Calculated properties

With PET-MAD-S 1.6 (machine-learned potential), we obtain for Ga3Al2PAs4 (space group R3m) a bulk modulus B0 of 68 GPa.
Calculations on AuPdSrSi₂ (space group I-4m2) with MACE-MPA-0 (machine-learned potential) yield a bulk modulus B0 of 87 GPa.
With DFT (PBEsol), we obtain for YSc2InN4 (space group Cmmm) a bulk modulus B0 of 191 GPa.
With DFT (PBEsol), we obtain for Pt₂Co₃Fe (space group P2/m) a bulk modulus B0 of 235 GPa.
Calculations on Zn₂ZrAg (space group Amm2) with DFT (PBEsol) yield a bulk modulus B0 of 109 GPa.
With MACE-MPA-0 (machine-learned potential), we obtain for SnHf₄PN₂ (space group P-6m2) a bulk modulus B0 of 154 GPa.
With PET-OMat-S (machine-learned potential), we obtain for Au₃Sr (space group R-3m) a bulk modulus B0 of 56 GPa.
Calculations on Sn₃Si₂Ge (space group Imm2) with DFT (PBEsol) yield a bulk modulus B0 of 59 GPa.
With optPBE-vdW, we obtain for Pd₃Mg₂Ca (space group P4/mmm) a bulk modulus B0 of 77 GPa.
Calculations on MnAuPt₆ (space group Fm-3m) with HISS (remark: not the ground state; doubtful) yield a bulk modulus B0 of 222 GPa.
Calculations on PdSc₅ (space group C2/m) with DFT (PBEsol) yield a bulk modulus B0 of 66 GPa.
With DFT (PBEsol), we obtain for Ga₄InN₅ (space group R3m) a bulk modulus B0 of 173 GPa.
Calculations on SrGe₂I₆ (space group C2/m) with rVV10 yield a bulk modulus B0 of 17 GPa.
Calculations on Al₅Cu (space group C2/m) with DFT (PBEsol) yield a bulk modulus B0 of 95 GPa.
Calculations on Zn₂HgCdS₄ (space group I-42m) with PET-OMat-S (machine-learned potential) yield a bulk modulus B0 of 59 GPa.
Calculations on Sn₂MgP₂ (space group Cmc2₁) with MACE-MPA-0 (machine-learned potential) yield a bulk modulus B0 of 31 GPa.
Calculations on In₃PAsSb (space group Cm) with PET-OMat-S (machine-learned potential) yield a bulk modulus B0 of 46 GPa.
Calculations on Li2TlGaSe4 (space group I-4) with DFT (PBEsol) yield a bulk modulus B0 of 34 GPa.
Calculations on InLiP (space group P-3m1) with DFT (PBEsol) yield a bulk modulus B0 of 51 GPa.
With DFT (PBEsol), we obtain for AlCo₅ (space group Cmmm) a bulk modulus B0 of 212 GPa.
With PET-MAD-S 1.6+D3(BJ) (machine-learned potential), we obtain for Al₄InP₄Sb (space group R3m) a bulk modulus B0 of 71 GPa.
Calculations on MoTiSiGe (space group Pmm2) with DFT (PBEsol) yield a bulk modulus B0 of 167 GPa.
Calculations on SnSi3O8 (space group C2/m) with PET-OMAD-S (machine-learned potential) yield a bulk modulus B0 of 260 GPa.
With r2SCAN meta-GGA, we obtain for SnInAg₂Sb₂ (space group R3m) a bulk modulus B0 of 63 GPa.